Task: estimate the DFT-HSE06 result for CHf3N3Zr in Pm-3m.
Answer: N(E) within ~0.2 eV of E_F 0.206 states/eV per atom

Task: estimate the PET-OMat-S (machine-learned potential) result for Al2Ru3Ti in Cmmm.
Answer: VRH shear modulus G 93.48 GPa, VRH Young's modulus 242.4 GPa, ν_VRH 0.296, polycrystalline longitudinal sound velocity 6.335 km s⁻¹, polycrystalline transverse sound velocity 3.408 km s⁻¹ and θ_D from elastic constants 470.8 K

Q: What does optB86b-vdW give for MoV4W3 in Fmmm (remark: doubtful: it includes the strain energy of another functional's geometry)?
A: The E_mix (ref. VMo and VW, both Cmmm) is 1.268 meV atom⁻¹.

Task: estimate the DFT-r2SCAN result for LaRb2Te4Y in P2/m.
Answer: formation energy -1.72 eV/atom

Task: estimate the DFT-r2SCAN result for Hf2HgI2Br2 in C2/m.
Answer: lowest optical-branch frequency at the BZ center (negative for an imaginary mode) 13.12 cm⁻¹

Task: estimate the DFT-r2SCAN result for AsRhTi in F-43m (uniaxial strain ε = +1% along [111]).
Answer: energy difference ΔE with respect to the unstrained lattice 0.964 meV atom⁻¹ and axial stress under uniaxial loading (tensile positive) 1.990 GPa

Task: estimate the r2SCAN+rVV10 result for HfPt2SSe5 in P3m1 (remark: without LO-TO splitting).
Answer: highest-frequency Γ mode without LO–TO splitting 318 cm⁻¹

Task: estimate the DFT-HSE06 result for Mo3NiRu2 in P-6m2.
Answer: theoretical electronic band gap 0.00 eV

Task: estimate the HISS result for BaCuGa in P4/nmm (using the BaPdGa cell parameters).
Answer: N(E) within ~0.2 eV of E_F 0.763 states/eV per atom

Q: What does PET-OMat-S (machine-learned potential) give for CaMgTe2 in P4/mmm?
A: The average volume per atom is 30.0 A^3/atom.

Task: estimate the DFT-PBEsol result for CsInS2 in R-3m.
Answer: lowest optical-branch frequency at the BZ center (negative for an imaginary mode) 56.21 cm⁻¹, directionally averaged lattice thermal conductivity κ_L at 300 K 1.845 W m-1 K-1, lattice thermal conductivity perpendicular to the c axis at 300 K 1.884 W m-1 K-1, κ_ph ∥ c at 300 K 1.767 W m-1 K-1 and mean phonon thermal conductivity κ_ph at 300 K, excluding phonon-isotope scattering 1.846 W m-1 K-1

Q: What does WC give for Na2In4ICl5 in C2/m?
A: The theoretical electronic band gap is 1.54 eV.

Q: What does DFT-r2SCAN give for AgPt3Sb4Yb4 in P-43m (remark: doubtful)?
A: The N(E) within ~0.4 eV of E_F is 5.310 states/eV per atom.

Q: What does r2SCAN0 give for As2Cd2PSbSi2 in C2 (uniaxial strain ε = +2% along [010])?
A: The theoretical electronic band gap is 2.05 eV.

Q: What does DFT-r2SCAN give for Mg3Cu3S4Te2 in P3m1?
A: The formation energy is -0.64 eV/atom.

Q: What does DFT-HSE06 give for ZnZr5 in P-62m (+2.25% [1-100]/[11-20] shear strain)?
A: The theoretical electronic band gap is 0.00 eV.

Task: estimate the AM05 result for Mg4S5Zn in R3m.
Answer: conduction-band effective mass 0.24 m_0

Q: What does HISS give for CsIn2KPb2 in P4mm (remark: doubtful)?
A: The N(E) within ~0.2 eV of E_F is 0.102 states/eV per atom.

Task: estimate the LAK result for LuSi in Cmcm (on the lattice of HfSi) (remark: doubtful).
Answer: average v_F 4.911 10⁵ m/s

Q: What does GFN1-xTB (tight binding) give for AlGa3P4 in P3m1 (+5.4% shear strain between [0001] and [1-100])?
A: The energy difference ΔE with respect to the unstrained lattice is 6.283 meV atom⁻¹ and the τ is 1.689 GPa.

Q: What does DFT-r2SCAN give for Al6CaPd in P4/mmm (biaxially strained by -2.4% in the (001) plane)?
A: The lattice parameter a is 4.133 Å, the cell length c is 8.835 Å, the crystal density is 3.393 g/cm^3, the mean nearest-neighbor separation is 2.632 Å, the min. Pd–1NN distance is 2.547 Å and the longest Pd–X distance (X = first-shell neighbor) is 2.547 Å.

Task: estimate the DFT-r2SCAN result for BiCuO4 in Cmmm (biaxially strained by -0.5% in the (001) plane) (remark: without LO-TO splitting).
Answer: highest-frequency Γ mode without LO–TO splitting 619 cm⁻¹

Q: What does DFT-r2SCAN give for CuAgGa2S2Se2 in P1?
A: The theoretical E_g (direct) is 0.895 eV.

Q: What does DFT-r2SCAN give for Mg4STe3 in Cm (biaxially strained by -2% in the (001) plane)?
A: The static dielectric constant κ is 7.2.